- individual Rh ad-atom on Rh(111) whose topmost layer has one in four atoms replaced by Co: transition-state theory on r2SCAN+rVV10 with PBEsol's prefactor (remark: not checked against measurements; the added element's arrangement is assumed) adatom hop rate per path along the easy diffusion direction at 25 °C 23000 s⁻¹, adatom hop rate per path along the easy diffusion direction at 100 °C 940000 s⁻¹, adatom hop rate per path along the easy diffusion direction at 250 °C 6.3e+07 s⁻¹, adatom hop rate per path along the easy diffusion direction at 400 °C 6.6e+08 s⁻¹
- a single Cu adatom on Cu(100) with a quarter monolayer of S: transition-state theory on RPBE with r2SCAN+rVV10's prefactor (remark: not checked against measurements; the added element's arrangement is assumed) adatom hop rate per path along the easy diffusion direction at 25 °C 7.9 s⁻¹, adatom hop rate per path along the easy diffusion direction at 100 °C 1900 s⁻¹, adatom hop rate per path along the easy diffusion direction at 250 °C 940000 s⁻¹, adatom hop rate per path along the easy diffusion direction at 400 °C 3e+07 s⁻¹